DFT results

r2SCAN+rVV10 run on In1 Na1 Np1 S4 (space group No. 74) finished: hole mass (along b) = 3.4 m_e, hole mass (along c) = 28 m_e
r2SCAN run on Mg2RuAl3 (space group P63/mmc) finished: volume = 17 Å³ per atom
r2SCAN run on LaTaN2 (space group R-3m) finished: wavelength (dip in reflectance) = 400 nm, reflectance (dip in reflectance) = 21 %
r2SCAN run on C1 S2 V6 (space group No. 12) finished: nearest neighbours (V–C) = 2.01 Å, nearest neighbours (V–S) = 2.34 Å
r2SCAN+rVV10 run on gamma-indium(III) selenide finished: mean Bader basin volume (In) = 20.2 Å³, mean Bader basin volume (Se) = 34.7 Å³
r2SCAN run on Ir1 Ni1 Sc2 (space group No. 225) finished: colour CIELAB (L*) = 68, colour CIELAB (a*) = 13, colour CIELAB (b*) = 8, colour CIELAB (C*) = 15
r2SCAN+rVV10 run on Ge1 K1 Sb1 (space group No. 160) finished: mean electron effective mass = 0.28 electron masses
r2SCAN run on F6 Fr2 Os1 (space group No. 164) finished: hole mass (in the ab plane) = 32 m_e